Computed values

Calculations on rhombohedral Pb2Ir3Co3Ca4 [R-3m] (+1% biaxial strain parallel to (0001)) with GGA-PBEsol yield an average volume per atom of 19 A^3/atom. Calculations on hexagonal BaGeTeO6 [P-6c2] with MN12-SX yield a theoretical direct band gap of 5.295 eV. Calculations on ZrSeTe [C2] with PET-MAD-S 1.6 (machine-learned potential) (remark: doubtful: it includes the strain energy of another functional's geometry) yield an energy relative to the C2/m ordering of 6.313 meV/atom. With r²SCAN, we obtain for cubic Hf3MgN [Pm-3m] an average volume per atom of 18 A^3/atom. Calculations on TaPt3 [Pmmn] (on the lattice of TaAu3) with PBEsol+SOC yield a D(E) averaged from about 0.4 eV below to about 0.4 eV above EF of 0.628 states/eV per atom. With DD-r²SCANH, we obtain for Pb2HgSnS4 [R-3m] a theoretical Eg of 0.7 eV. Calculations on tetragonal AgZrGe [P4/nmm] with N12 yield a heat of formation of -0.6 eV/atom. Calculations on monoclinic ZnHgCd2S4 [Pm] with r²SCAN yield a S-site bond length averaged over the 4 nearest neighbours of 2.503 angstrom. Calculations on SrSnS3 [Cmcm] with GGA-PBEsol yield a heat of formation of -1.1 eV/atom. Calculations on orthorhombic Pt6HfY [Amm2] with MACE-MPA-0 (machine-learned potential) yield an isotropic aggregate VS of 2.282 km/s and a ΘD (elastic) of 295.6 K. With r²SCAN, we obtain for rhombohedral In2YRbCl6 [R3] (remark: doubtful: it relaxed to a cell whose proportions differ from the given one's by over 8%) an average volume per atom of 34 A^3/atom. With optB88-vdW, we obtain for hexagonal ZnRbP [P-6m2] an average volume per atom of 26 A^3/atom.